Crystal, Symmetry, Case, Theory, Remark, Result
protolytic elimination of HF from TaF5 + HBr to form TaBrF4 in the gas phase, -, -, ωB97X-D3(BJ), -, internuclear separation of the reacting Ta–F bond in the first reactant 1.85 Å; Mayer bond order of the reacting Ta-F bond in the first reactant 1.07; Hirshfeld charge of Ta in the first reactant 1.04 e; d(H–Br) of the reacting bond in the second reactant 1.42 Å; Mayer bond order in reactant 2 of the H–Br bond involved in the reaction 0.99
CNb, Fm-3m, substitutional Rh on the Nb site (Rh_Nb), r2SCAN meta-GGA, -, "Rh Bader charge 0.57 e; Rh site moment, m(Rh) 0 μ_B; Ω_rel -1.7 Å^3; minimum Rh-C distance 2.24 Å"
the reaction (CH3)2NNH2* → CH3N(CH2)NH2* + H* on Ir(111) precovered with 1.9 hfac per nm², -, "1.61 nm² cell, hfac: hexafluoroacetylacetonate", harmonic transition-state theory on r2SCAN+rVV10//rev-vdW-DF2, "the same calculation in rev-vdW-DF2 missed its lab check on clean surfaces' barriers; may be too fast, as any rise to the separated fragments isn't counted", log10(kf/s⁻¹) at 200 °C 5.8; log10(kf/s⁻¹) at 300 °C 7.1; log10(kf/s⁻¹) at 400 °C 8.0
an antiparallel bilayer of GaSe-type AlSe on ZrS2 in AbC BaaB stacking, -, "sites lettered from the bottom, anions in capitals, strained to a common lattice", HSE06 on r2SCAN+rVV10 geometries, not checked against measurements, calculated energy gap 1.30 eV
H/Ge(111) at a coverage of one H on every top-layer Ge atom, -, "etch step (*Ge)Ge(OH)3 + HF(g) → *GeH + GeF(OH)3(g) (HF breaking the last Ge-Ge back bond), 1.25 nm² supercell", transition-state theory on r2SCAN+rVV10, this method missed its lab check on barriers, log₁₀ of the barrier-crossing rate (s⁻¹ per free site) from the gas phase at 25 °C and 1 Torr -18.9; log₁₀ of the barrier-crossing rate (s⁻¹ per free site) from the gas phase at 250 °C and 1 Torr -10.0; log₁₀ of the barrier-crossing rate (s⁻¹ per free site) from the gas phase at 600 °C and 1 Torr -5.2; decadic logarithm of the barrier-crossing rate constant in s⁻¹ from the adsorbed state at 25 °C -18.1; decadic logarithm of the barrier-crossing rate constant in s⁻¹ from the adsorbed state at 250 °C -5.0; decadic logarithm of the barrier-crossing rate constant in s⁻¹ from the adsorbed state at 600 °C 2.0
monoclinic O2Zr, -, "substitutional Si on the Zr site complexed with substitutional N on the O site (Si_Zr–N_O), charge +2, spin 1/2, on the O site with 3 Zr at a mean 2.09 Å, about C1 symmetry, nucleus: Si with 4 O at 1.71 to 1.79 Å and 1 N at 1.84 Å, part of the defect, 1.84 Å from the atom with the most spin", r2SCAN on HSE06 geometries, -, site spin magnetisation (Voronoi-cell integration) -0.004 electrons
"Si(110), with one H on each top Si atom", -, "ordered monolayer of the alkene C10H20 (Si-H* + R-CH=CH2 → Si-CH2CH2R*, R = octyl), 4.79 molecules per nm², 2 per cell", rev-vdW-DF2, -, tail gauche bond count 0 per cell; average number of bonds to the surface 1 per molecule; bond length ⟨r(C_mol–Si_surf)⟩ 1.92 Å
elementary step Al(Me-amd)(C2H5)* → Al(C2H5)* + Me-amd* on the Al/Ru-terminated RuAl (110) facet, -, "Me-amd: N,N'-dimethylacetamidinate", harmonic transition-state theory on optB88-vdW//rev-vdW-DF2, the same calculation in rev-vdW-DF2 missed its lab check on barriers, "log10(kf/s⁻¹) at 200 °C 6.6; log10(kf/s⁻¹) at 300 °C 7.4; log10(kf/s⁻¹) at 400 °C 8.0; 300 °C reverse rate constant per site at unit coverages, log10(k/s⁻¹) 8.5"
GaInO4Zn, P2/m, "O interstitial complexed with substitutional Al on the Zn site (O_i–Al_Zn), ordered cation arrangement, net magnetization 1 μB (q = 0), 0 μB (q = -1)", HSE06 + one-dimensional multiphonon theory, "one charge is never the lowest (negative U); other routes probably dominate; such values missed their lab check badly, and real capture can be far faster", "direct NMP hole capture cross section, 300 K, charge state -1 2.8e-16 cm²; direct NMP hole capture cross section, 150 K, charge state -1 3.4e-16 cm²; direct NMP hole capture cross section, 450 K, charge state -1 3e-16 cm²; nonradiative hole capture coefficient at 300 K, direct multiphonon emission, for a centre initially in charge state -1 2.3e-09 cm³/s; activation energy of the hole capture cross section near 300 K for charge state -1 0.00 eV"
amorphous In-Ga oxide (In:Ga = 1:1), -, nearest metal to an H on metal at an O vacancy holding two H (charge 0), HSE06 ΔSCF on r2SCAN geometries, not checked against measurements; a learned potential made the glass; some sites include a lasting rearrangement of the glass, "average Ga 2p chemical shift at 9 gallium sites from the mean gallium binding energy in the defect-free film -0.11 eV; min. ΔBE(Ga 2p) (9 Ga sites, vs. mean Ga BE of the defect-free film) -0.45 eV; Ga 2p core-level binding energy shift relative to the Ga average in the defect-free film (maximum over 9 sites where the atom is Ga) 0.25 eV; intersite spread in the chemical shift of the Ga 2p photoelectron binding energy (1σ, restricted to the 9 sites where that atom is Ga) 0.24 eV; mean Ga 2p binding-energy shift of the 6 sites coordinated by 3 O and 1 H, referenced to the mean for Ga in the defect-free film 0.01 eV; mean Ga 2p binding-energy shift of the 3 sites coordinated by 4 O and 1 H, referenced to the mean for Ga in the defect-free film -0.35 eV"
ZnSe (F-43m) with N on 3.12% of the Se sites (6.9×10²⁰ cm⁻³), -, "periodic array of neutral dopants, at the undoped r2SCAN lattice, no spin-orbit coupling", HSE06 on r2SCAN geometries, not checked against measurements, "energy of the VBM above the Fermi level for the undoped host at the same hole concentration, assuming rigid bands 0.147 eV; D(EF) for rigid bands of the pure host at matched hole density 7.1e+21 per eV per cm³"
C, Fd-3m, "Sn on C's site next to a vacancy of C, net spin 1 μB at charge +1 and 2 μB at charge 0", DD-r2SCAN + one-dimensional multiphonon theory with HSE06 coupling, "from an extrapolated curve; other routes probably dominate; such values missed their lab check badly, and real capture can be far faster", "direct NMP hole capture cross section, 300 K, charge state 0 2.7e-19 cm²"
ordered Hf0.5Zr0.5O2, Pc, "substitutional Mg on the Hf site complexed with substitutional La on the Hf site (Mg_Hf–La_Hf), polar orthorhombic, layer-by-layer Hf/Zr ordering on (001), defect charge 0, total spin 1/2, defect point group ≈ C1", r2SCAN on HSE06 geometries, "a lower, rearranged state exists", summed spin population Σρ(Hf) -0.01 electrons; summed spin population Σρ(La) 0.00 electrons; summed spin population Σρ(Mg) 0.00 electrons; summed spin population Σρ(O) 1.03 electrons; summed spin population Σρ(Zr) -0.02 electrons
the aqueous cleavage of the Ge-Si bond of Ge(SiH3)(OH)2-SiH3 (a cluster model of SiGe) by HF, -, "1 further explicit water, etchant at 1 mol/L, direct path with no adduct", PBE0-D3(BJ)/SMD//B3LYP-D4, this method missed its lab check; the change with temperature is unreliable; ωB97M-V's barriers for Ge and SiGe are far above those from measured etch rates, base-10 logarithm of the per-bond Eyring rate in s⁻¹ at 80 °C and an etchant concentration of 1 mol L⁻¹ -16.0
adsorbate-free Mo(110), -, "band of the twist of CH2 bonded to two Mo and N (one mode per cell) at the reacting site after the step NMe2* → MeN=CH2* + H* (earlier: NMe2 is adsorbed alone), 1.1 nm² supercell", r2SCAN+rVV10, the product may have lower forms, fraction of the band's vibrational character from the assigned motion 49 %
"HfO2(001) (monoclinic, aminated, 3.8 bridging NH2 + 3.8 bridging OH per nm²)", -, "O atom (bonded to O, and to N of the surface) of intact adsorbed O3, at a coverage of 0.95/nm²", r2SCAN on r2SCAN+rVV10 geometries, "the surface is metastable, as it has a lower form; at best metastable, as a reacted form is lower; a bond of the surface opens", net Bader charge of the oxygen atom in the ground state -0.23 e
unfunctionalized AlN(10-10), -, "ordered monolayer of the carboxylic acid C5H10O2 (R-COOH → RCOO* + H*, R = butyl, H* on a surface anion), 2.59 molecules per square nanometre, with 2 in the computational cell", BEEF-vdW on rev-vdW-DF2 geometries, not checked against measurements, "per-molecule reaction energy ΔEr (from the uncoated surface and gaseous reactant, ΔEr < 0 favorable) -4.56 eV"
h-BN, P63/mmc, "N monovacancy complexed with substitutional C on the N site (V_N–C_N), at the measured lattice, charge +1, spin 1/2, about Cs symmetry, nucleus: N with 3 B at 1.41 to 1.47 Å, 2.48 Å from the atom with the most spin", HSE06 hybrid DFT, -, ¹⁴N HFC principal value Aii (lowest in magnitude) -0.45 MHz; ¹⁴N A-tensor eigenvalue of intermediate magnitude -1.03 MHz; largest-magnitude principal component of the nitrogen-14 hyperfine interaction 6.36 MHz; core-polarization correction to the ¹⁴N Fermi-contact hyperfine coupling -2.47 MHz
a shorted capacitor of monoclinic (P21/c) Hf0.5Zr0.5O2 (001) between Ir(110) electrodes, -, "8 cation planes thick, ordered alloy, clamped to the polar phase's lattice, twofold axis a along the polar phase's long axis, fcc Ir strained to fit the film, abrupt single-domain model", r2SCAN+rVV10, not checked against measurements, "zero-field out-of-plane polarisation of the structure at the film centre, referenced to the cubic fluorite phase 0.0 μC cm⁻²; electric displacement field (D) at the film midplane 0.0 μC cm⁻²; out-of-plane strain at the film center relative to bulk with the same in-plane lattice parameters 0.2 %"
"PtSSe stacked AbC CaB on a SnS2 layer, its S side down and Se side up (S-Pt-Se)", -, "bottom-up stacking notation, uppercase anions, strained into a commensurate 1×1 cell", optB86b-vdW, not checked against measurements, electrostatic potential step Δφ across the slab (vacuum above minus below) 649.5 mV
unsupported (110) slab of rutile TiO2 (space group P42/mnm) containing 6 cation layers, -, "2×1 cell with bare faces: 1 Al substituted for Ti, 1 H_i, 38 Å² cell, dopant layer = 2nd cation layer from the surface", r2SCAN+rVV10, this method missed its lab check, dopant segregation energy referenced to the central layers of the film (negative values favour segregation) -0.173 eV per Al
H_i near the a-SiO2/1L-MoS2 interface, -, "depth 0.4 Å in 1L-MoS2 (from interface 2), 1 O neighbours at q = +1, 1 S neighbours at q = -1", TASK, one site in one model; shallow levels aren't counted; includes a wider rearrangement of the stack, stable charge state with the Fermi level at the VBM of monolayer MoS2 1 e; energetically most favourable defect charge with the Fermi level at the CB edge of a single MoS2 layer 0.00 e
Al vacancy near the interface of Si3N4 on the polar faces of Al0.25Ga0.75N, -, "distance into Al0.25Ga0.75N from interface 1 of 5.8 Å, interface 1 being the metal-polar (0001) face of Al0.25Ga0.75N against Si3N4, neighbours 4 N", TASK, one site in one model; the same calculation in HSE06 missed its lab check, effective correlation energy U_eff at charge state -1 -0.07 eV
amorphous oxide with a metal composition of In:Ga:Zn = 3:1:1, -, "O atom (neighbours In at 2.12 Å (which has 5 O), In at 2.16 Å (5 O), In at 2.20 Å (6 O), In at 2.24 Å (5 O); 2.73 Å from the defect) at an O vacancy holding one H (charge -1; as H on metal; the missing O was bonded to 4 In; nearest metals In at 2.1 Å, In at 2.1 Å, In at 2.5 Å, In at 2.6 Å and In at 2.8 Å)", HSE06 on r2SCAN geometries, "such values missed their lab check; a learned potential made the glass; it may ionize in a larger cell; metals trap two of the electrons, and in HSE06 such forms are almost never as stable as charge +1", ¹⁷O quadrupolar coupling constant C_Q -3.12 MHz; electric field gradient asymmetry parameter 0.45
gas-phase reaction Ni(CO)3(NCMe) → Ni(CO)2(NCMe) + CO, -, NCMe: acetonitrile, a collision-limit estimate on ωB97M(2)//PBE0-D3(BJ), not checked against measurements, upper bound on log10(k∞/s⁻¹) at 200 °C 2.9
rupture of the Si–O bond of SiF3-OSiH3 (a molecular model of SiO2) by F⁻-assisted water attack in aqueous medium, -, "extra explicit waters: 3, etchant: 1 M, mechanism: associative", ωB97M-V/SMD//B3LYP-D4, this method missed its lab check, per-bond log_10(k_TST/L mol⁻¹ s⁻¹) at 25 °C in the dilute limit 8.8
H2* + F* → HF* + H* on Rh(111) (11.9 F/nm² precoverage), -, 1.01 nm² surface supercell, RPBE//rev-vdW-DF2, -, E_act vs. separately adsorbed reactants 0.13 eV
NiSi, Pnma, "randomly placed Cl atoms on Si sites, c = 3.1/100 per lattice site, or 6% relative to Si sites only", DFT (PBEsol), -, N(EF) 0.33 states/(eV atom)
amorphous oxide with a metal composition of In:Ga:Zn = 2:3:1, -, "In atom (bonded to 6 O; 2.77 Å from the defect) at interstitial H (charge -1; as a hydroxyl; nearest metals Ga at 2.5 Å, In at 2.7 Å, In at 2.8 Å, In at 3.0 Å and Ga at 3.0 Å)", LAK on r2SCAN geometries, "such values missed their lab check, which had only other elements; a learned potential made the glass; it may ionize in a larger cell; metals trap two of the electrons, and in HSE06 such forms are almost never as stable as charge +1", QCC C_Q for In-115 271 MHz
"Cd-doped InAlP2 (P-4m2, 1.4×10²¹ cm⁻³, 12.5% of In sites substituted)", -, "ordered alloy, neutral dopants in a periodic supercell, undoped r2SCAN lattice parameters, -42m site symmetry", r2SCAN meta-GGA, not checked against measurements, interatomic distance from Cd averaged over its first nearest neighbors (1NN) 2.540 Å; distance of Cd from the ideal lattice position 0.00 Å; average first-shell distance around the replaced atom in the undoped lattice 2.538 Å
H_i near the a-Al2O3/1L-MoS2 interface, -, "0.4 Å into the monolayer MoS2 from interface 2, bonded to 1 S at charge +1, bonded to 1 S at charge -1, Fermi level at the VBM of monolayer MoS2, against H2 molecules", r2SCAN+rVV10, one site in one model; not checked against measurements, defect formation energy in charge state +1 0.14 eV; defect formation energy in charge state 0 1.48 eV; defect formation energy in charge state -1 3.01 eV
"Mg,Nb-codoped polar orthorhombic Hf0.5Zr0.5O2 (Pca2₁) with 6.25% Mg and 12.5% Nb on the cation sites", -, "fully relaxed, one Hf13Zr13Nb4Mg2O64 SQS, uniform switching through the tetragonal P4_2/nmc structure", DFT (PBEsol), the same calculation in r2SCAN+rVV10 missed its lab check; the tetragonal structure is distorted; real films switch at far lower fields, forward intrinsic coercive field (maximum-slope estimate from the switching path) 9.8 MV/cm; intrinsic Ec from the steepest slope of the path (backward) 12.0 MV/cm